Computed values

copper cobaltite (Fd$\bar{3}$m), neutral F$_{\mathrm{i}}$ center, 28-atom cell by N12 => electronic density of states near the Fermi level (within about 0.4 eV) 0.769 states/eV per atom, spin polarisation of the electronic states near the Fermi level -19.14 %, net spin magnetisation per cell 2.702 μB, largest local magnetic moment (spin contribution) 0.247 μB
(1 0 1) Nb$_3$Pd$_2$ surface (I4/mmm), 8.3 Å film by PBEsol => calculated band gap 0.00 eV
In4Ga2P5As (Pm), neutral P vacancy (site 5 of 5), 24-atom cell, from the pure elements by PBEsol => E$_{form}$ 2.19 eV
CoCu$_4$, (0001)-oriented film, about 10 Å thick ({111} on the underlying cubic axes), with Ru for the outermost Cu by PBEsol+DMFT => largest long-lived d-shell local moment in the paramagnetic state 0.830 μB, maximum short-time (τ = 0) d-shell moment 1.615 μB, quasiparticle mass enhancement 1/Z 1.770
beta-B2O3 (Cmc21), (010) surface, 9.2 Å film by r²SCAN => E$_{vac}$ − E$_{CBM}$ 0.94 eV
VMo2, (010) film, about 11 Å thick ({110} on the underlying cubic axes), with Cr for the outermost V by HSE06 => work function φ 4.52 eV
ordered In$_{1.5}$Ga$_{1.5}$S$_4$ (Imm2), neutral V$_{\mathrm{In}}$ center (4-fold site), 28-atom cell, from the pure elements by r2SCAN+SOC (remark: doubtful: it includes the strain energy of another functional's geometry) => E$_{form}$ -0.62 eV
Ca$_2$Pd$_4$AgSb$_3$ (P$\bar{4}$m2), In$_{\mathrm{Pd}}$ center (site 1 of 3), 12.5% In by PBEsol => electronic density of states near the Fermi level (within about 0.4 eV) 0.426 states/eV per atom
Mg2NiAg (P4/mmm), neutral Ag-on-Ni antisite, 32-atom cell, from the pure elements by MS1 (remark: doubtful: it includes the strain energy of another functional's geometry) => E$_{form}$ -0.23 eV
HfPdSi (P2$_1$/m) by MACE-MPA-0 (machine-learned potential) => min. optical phonon freq. at Γ (imag. as negative) 73.26 1/cm
(11$\bar{2}$0) Sn$_2$Ge$_3$Se$_2$Te$_3$ surface (R3m), 8.3 Å film by r²SCAN => E$_{vac}$ − E$_{CBM}$ 4.03 eV
(10$\bar{1}$1) hexagonal zirconium(II) oxide surface, 7.8 Å film by HSE06 => work function φ 3.11 eV
germanium(IV) selenide (I$\bar{4}$2d), Ti$_{\mathrm{Ge}}$ center, 1 in 16 by r²SCAN => unit-cell parameter a 5.949 Å, cell parameter along the c axis 9.580 Å, ⟨d⟩ from the doped site to its 4 NNs 2.403 Å, volumetric strain based on volume per atom 0.178 %
Ag$_{15}$In$_4$Sn (P4/mmm), neutral V$_{\mathrm{In}}$ center (site 1 of 2), 40-atom cell, from the pure elements by r2SCAN+rVV10 => E$_{form}$ 0.99 eV
(1 1 0) Sc$_3$RuAg$_2$ surface (P4/mmm), 6.9 Å film by HSE06 => calculated band gap 0.00 eV
Cu$_2$Sb$_2$S$_5$ (C2/m) by optB88-vdW (remark: doubtful: it includes the strain energy of another functional's geometry) => ΔH$_f$ -0.25 eV/atom